Simulation summary

With DFT-PBEsol, we obtain for WSi2 (space group Fm-3m) a ΔHf of 0.48 eV per atom. As measured, WSi2 (C11 tetragonal, I4/mmm) has a formation enthalpy of -22 kcal/mol.

Calculations on Mg2Zn3S4Se (space group R3m) with DFT-r2SCAN (remark: doubtful: it includes the strain energy of another functional's geometry) yield a ΔHf of -1.21 eV per atom.

With DFT-PBE, we obtain for tetragonal Li₂CaI₄ (space group P4̄2m) a ΔHf of -1.46 eV per atom.

Calculations on Tl2ClI (space group R-3m) with DFT-PBEsol yield a ΔHf of -0.89 eV per atom.

With DFT-PBEsol, we obtain for rhombohedral PbSn (space group R3̄m) a ΔHf of 0.02 eV per atom.

With DFT-PBE, we obtain for Ti2W2RuCu3 (space group I4mm) a ΔHf of 0.03 eV per atom.

Calculations on InGa2Sb3 (space group Imm2) with DFT-PBEsol (remark: doubtful: it includes the strain energy of another functional's geometry) yield a ΔHf of -0.09 eV per atom.

With DFT-PBE, we obtain for hexagonal SiGe (space group P6₃/mmc) a ΔHf of 0.35 eV per atom.

With DFT-PBE, we obtain for sellaite (MgF₂) (remark: doubtful: it includes the strain energy of another functional's geometry) a ΔHf of -3.42 eV per atom. When it is measured, the formation enthalpy is -263.5 kcal/mol (single crystal, 298 K).

Calculations on triclinic Sn₃Si₂GeSe₁₂ (space group P1) with PBE+D3 (remark: doubtful: it includes the strain energy of another functional's geometry) yield a ΔHf of -0.26 eV per atom.

Calculations on cubic CaTiO₃ (space group Pm3̄m) with MACE-MPA-0 (machine-learned potential) yield a ΔHf of -3.23 eV per atom. Experimentally, CaTiO3 (Pnma) has a formation enthalpy of -1660.6 kJ/mol, or -3.4422 eV/atom (298 K).

With MACE-MPA-0 (machine-learned potential), we obtain for monoclinic MnCoSb₄ (space group P2/m) a ΔHf of -0.11 eV per atom.

Calculations on monoclinic HfTaN₂ (space group C2) with SevenNet-0 (machine-learned potential) yield a ΔHf of -1.40 eV per atom.

Calculations on monoclinic MnFeP₂ (space group Cm) with DFT-PBE (remark: doubtful: it includes the strain energy of another functional's geometry) yield a ΔHf of -0.61 eV per atom.

With DFT-r2SCAN, we obtain for HfGeO4 (space group P4/nbm) a ΔHf of -2.86 eV per atom.

With DFT-PBEsol, we obtain for orthorhombic Ta₃NbC₄ (space group Cmmm) (remark: doubtful: it includes the strain energy of another functional's geometry) a ΔHf of -0.71 eV per atom.